Simulation summary

VTaNb (Imma) by r2SCAN -> lattice constant a 5.108 Å, lattice constant b 5.425 Å, lattice constant c 7.342 Å, density 10.61 g/cm³, mean distance to the nearest neighbour 2.732 Å
Ti3TaSi2 (Cmmm) by PBEsol -> volume 15.1 Å³ per atom
Au2NiIr2 (R-3m) by PBEsol -> formation energy 0.20 eV per atom
In2Ag3Au (Pm) by SevenNet-l3i5 (machine-learned potential) -> bulk modulus 69 GPa
Lu3N2 (P-3m1) by optB88-vdW -> volume 16.4 Å³ per atom
Ir2LaGeSi (I4mm) by r2SCAN -> computed band gap 0.00 eV
NiMo3 (Pm-3n) by SOGGA -> density of states within about 0.2 eV of the Fermi level 1.036 states/eV per atom, shear modulus (Hill average) 121.2 GPa, Young's modulus (Hill average) 317.3 GPa, elastic constant C11 528.1 GPa, elastic constant C12 151.1 GPa, elastic constant C44 89.49 GPa
Zn3CdSe3Te (P3m1), -0.75% [11-20] uniaxial strain by Stillinger-Weber (force field) (remark: without LO-TO splitting) -> highest zone-center phonon 324 cm⁻¹
Al3Ni2La (P6/mmm) by HSE12s -> density of states within about 0.2 eV of the Fermi level 0.488 states/eV per atom
Ca2K2SbAs (P4mm) by r2SCAN -> computed band gap 1.95 eV
InAl3N3Sb (Pm) by r2SCAN -> mean distance from the Sb site to its 4 nearest neighbours 2.811 Å
SrH2PbO2BrCl (Cm), +2% uniaxial strain along [100] by HSE06 -> computed smallest direct gap 4.396 eV
InTi3 (I4/mmm), +1% [001] uniaxial strain by v2-sregTM -> computed band gap 0.00 eV
ordered SnS0.25Te0.75 (R-3m) by PBEsol (remark: without LO-TO splitting) -> highest zone-center phonon 184 cm⁻¹
Ca2PtPd (Fm-3m) by TPSS (remark: doubtful) -> mean Fermi velocity 5.470 10⁵ m/s
IBrCl2 (P-1) by r2SCAN+D3(BJ) -> formation energy -0.41 eV per atom
RuTi2Nb (P4/mmm) by PBEsol -> density of states within about 0.2 eV of the Fermi level 0.883 states/eV per atom, mean Fermi velocity 4.149 10⁵ m/s, shear modulus (Hill average) 68.09 GPa, Young's modulus (Hill average) 181.0 GPa, elastic constant C11 299.7 GPa, elastic constant C12 147.0 GPa
beta-HfMo2O8 (C2/c), -3% uniaxial strain along [100] by PET-OMat-S (machine-learned potential) (remark: without LO-TO splitting) -> highest zone-center phonon 958 cm⁻¹
OsLaGe3 (I4mm) by RPA@r2SCAN (remark: doubtful: it includes the strain energy of another functional's geometry) -> formation energy -0.48 eV per atom
Al2GaB2Sb5 (R3m), -1.5% [0001] uniaxial strain by r2SCAN -> volume 24.5 Å³ per atom
GeSi4C4Sn (I-4), +1.5% [001] uniaxial strain by optB88-vdW -> computed band gap 1.16 eV
SnCu4SiS6 (Cm), (001) biaxial strain, ε = -1.2% by HSE06 -> lattice constant a 6.457 Å, lattice constant b 11.14 Å, lattice constant c 6.272 Å, density 4.366 g/cm³, mean distance to the nearest neighbour 2.232 Å, shortest distance from Sn to its first shell of neighbours 2.350 Å
Na2POF5 (Imm2) by MS1 -> volume 14.6 Å³ per atom
SnIrBaO6 (P312), lattice parameters set to BaIrGeO6 values by PBEsol -> lowest optical phonon at the zone centre (negative if imaginary) 82.82 cm⁻¹